DFT results

At the DFT (PBE) level, the (100) surface of LaCuOSe in P4/nmm (6.1 Å film) shows a surface energy of 0.69 J/m2.

At the WC level, B2 iron rhodium shows a magnetic moment of 2.11 μB/atom. When it is measured, the saturation moment per atom is 1.85 μB (CsCl-type, polycrystal, 52.0 at.% Rh; high-temperature ferromagnetic phase, extrapolated to 0 K, magnetization).